Simulation summary

[harmonic transition-state theory on optB88-vdW//rev-vdW-DF2] reaction Ru(C2H5)Cp(CO)2* → Ru(C2H5)(CO)2* + (Cp)* on Ru(0001) precovered with 5.0 O per nm², 1.59 nm² of surface per periodic cell (remark: the same calculation in rev-vdW-DF2 missed its lab check on clean surfaces' barriers; the barrier may be too high, as the path starts above the reactants' lowest state; DFT didn't follow the whole path; may be too fast, as any rise to the separated fragments isn't counted): 200 °C forward rate constant, log10(k/s⁻¹) = 1.0, 300 °C forward rate constant, log10(k/s⁻¹) = 3.0, 400 °C forward rate constant, log10(k/s⁻¹) = 4.4, log10 of the reactive sticking coefficient at 300 °C, neglecting site blocking by the layer = 0.0
[harmonic transition-state theory on RPBE//rev-vdW-DF2] dissociation of adsorbed ZrCl4 into ZrCl3* and Cl* on Al-terminated ZrAl3(110) (D0₂₃ structure): 200 °C forward rate constant, log10(k/s⁻¹) = 4.9, 300 °C forward rate constant, log10(k/s⁻¹) = 6.4, 400 °C forward rate constant, log10(k/s⁻¹) = 7.5, log10 k_b (s⁻¹ per site, unit coverages) at 300 °C = 8.7, log10 of the reactive uptake coefficient per gas-surface collision at T = 300 °C = -2.0
[harmonic transition-state theory on r2SCAN+rVV10//rev-vdW-DF2] the reaction N2H4* → NH2NH* + H* on Ir(111) precovered with 2.9 CH2CHCH2 per nm², 1.03 nm² cell (remark: the same calculation in rev-vdW-DF2 missed its lab check on clean surfaces' barriers): 200 °C forward rate constant, log10(k/s⁻¹) = 7.5, 300 °C forward rate constant, log10(k/s⁻¹) = 8.3, 400 °C forward rate constant, log10(k/s⁻¹) = 8.8
[harmonic transition-state theory on r2SCAN+rVV10//rev-vdW-DF2] reaction MoCp(CO)2(NO)* → MoCp(CO)(NO)* + CO* on Mo(110) precovered with 9.1 CO per nm², 1.75 nm² of surface per periodic cell (remark: the same calculation in rev-vdW-DF2 missed its lab check on clean surfaces' barriers; an adsorbed state may be short-lived; the barrier may be too high, as the path starts above the reactants' lowest state; may be too fast, as any rise to the separated fragments isn't counted): 200 °C forward rate constant, log10(k/s⁻¹) = -1.4, 300 °C forward rate constant, log10(k/s⁻¹) = 1.3, 400 °C forward rate constant, log10(k/s⁻¹) = 3.1